formula, system, functional, remark, thermochemical threshold E_th(0 K) [eV]
gas-phase dissociative ionization e⁻ + NMe3 → NMe2⁺ + CH3 + 2 e⁻, parent molecule: trimethylamine, PBE0-D3(BJ)//ωB97X-D3(BJ), "a ground state's spin is unsure; the ion is taken intact, though it has a lower isomer", 11.85
CHI⁺ formation from gas-phase CHFI (e⁻ + CHFI → CHI⁺ + F + 2e⁻), -, CCSD(T)//ωB97X-D3(BJ), not checked against measurements, 13.27
the gas-phase dissociative ionization e⁻ + SiMe3(SH) → SiMe2(SH) + CH3⁺ + 2 e⁻, -, ωB97M-V//ωB97X-D3(BJ), not checked against measurements, 13.68
gas-phase dissociative electron attachment e⁻ + InMe2(hfac) → InMe2⁻ + hfac, hfac: hexafluoroacetylacetonato, B2GP-PLYP-D3(BJ)//ωB97X-D3(BJ), not checked against measurements, 3.41
gas-phase dissociative ionization e⁻ + ZnCl(NMe2) → ZnCl⁺ + NMe2 + 2 e⁻, -, r²SCAN-D4//ωB97X-D3(BJ), not checked against measurements, 11.74
electron-induced dipolar dissociation of gaseous CFI3 into F⁻ and CI3⁺, -, ωB97M-V//ωB97X-D3(BJ), not checked against measurements, 8.47
the gas-phase dissociative ionization e⁻ + Mg(NH2)2 → Mg(NH2)⁺ + NH2 + 2 e⁻, -, PBE0-D3(BJ)//ωB97X-D3(BJ), not checked against measurements, 10.59
the gas-phase ion-pair formation e⁻ + Si(CH2tBu)Cl3 → SiCl3⁻ + CH2tBu⁺ (rearranged) + e⁻, -, PBE0-D3(BJ)//ωB97X-D3(BJ), not checked against measurements, 7.32
gas-phase dissociative electron attachment e⁻ + BMeI2 → BMeI + I⁻, -, PBE0-D3(BJ)//ωB97X-D3(BJ), not checked against measurements, 0.53
the gas-phase ion-pair formation e⁻ + MgClI → MgI⁺ + Cl⁻ + e⁻, -, CCSD(T)//ωB97X-D3(BJ), not checked against measurements, 8.61
gas-phase dissociative electron attachment e⁻ + SnMe3Et → SnMe3⁻ + C2H5, -, PBE0-D3(BJ)//ωB97X-D3(BJ), not checked against measurements, 1.20
free-electron attachment to vapor-phase CHF=CF with dissociation into C2F2 and H⁻, "parent molecule: 1,2-difluorovinyl radical", CCSD(T)//ωB97X-D3(BJ), not checked against measurements, 1.97
AsH(CF3)⁻ formation by electron attachment to gas-phase AsH2(CF3) with loss of a neutral hydrogen atom, -, ωB97M-V//ωB97X-D3(BJ), not checked against measurements, 1.18
gas-phase dissociative electron attachment e⁻ + ScCl2(OiPr) → ScCl2⁻ + OiPr, -, ωB97M-V//ωB97X-D3(BJ), not checked against measurements, 3.50
gas-phase dissociative ionization e⁻ + AsH2(NHMe) → AsH2 + NHMe⁺ (rearranged) + 2 e⁻, -, PBE0-D3(BJ)//ωB97X-D3(BJ), not checked against measurements, 8.52
electron-induced dipolar dissociation of gaseous MoSF2 into S⁻ and MoF2⁺, -, CCSD(T)//ωB97X-D3(BJ), not checked against measurements; some of this molecule's thresholds have a large triples correction, 11.52
gas-phase reaction e + TiF(NH3) → Ti(NH3) + F⁺ + 2e, -, B2GP-PLYP-D3(BJ)//ωB97X-D3(BJ), not checked against measurements; a ground state's spin is unsure, 23.41
gas-phase dissociative electron attachment e⁻ + Hf(SiMe3)Cl3 → HfCl3⁻ + SiMe3, -, B2GP-PLYP-D3(BJ)//ωB97X-D3(BJ), not checked against measurements, 1.47
reaction Ru(CO)5(g) + e⁻ → Ru(CO)4(g) + CO⁺(g) + 2e⁻, -, ωB97M-V//ωB97X-D3(BJ), not checked against measurements, 15.50
electron-induced dipolar dissociation of gaseous AsOBr into O⁻ and AsBr⁺, -, ωB97M-V//ωB97X-D3(BJ), not checked against measurements, 12.28
loss of F⁻ from MoOFCl on gas-phase electron attachment to leave neutral MoOCl, -, CCSD(T)//ωB97X-D3(BJ), not checked against measurements; some of this molecule's thresholds have a large triples correction, 2.24
the gas-phase dissociative electron attachment e⁻ + MoCl3(OiPr) → MoCl3⁻ + OiPr, -, B2GP-PLYP-D3(BJ)//ωB97X-D3(BJ), not checked against measurements, 1.24
"OH⁻ formation from gaseous TiCl3(OH) by electron-induced ion-pair dissociation, leaving TiCl3⁺", -, B2GP-PLYP-D3(BJ)//ωB97X-D3(BJ), not checked against measurements, 11.53
gas-phase dissociative ionization e⁻ + Pd(hfac) → Pd + hfac⁺ (rearranged) + 2 e⁻, hfac: hexafluoroacetylacetonato, r²SCAN-D4//ωB97X-D3(BJ), not checked against measurements, 13.47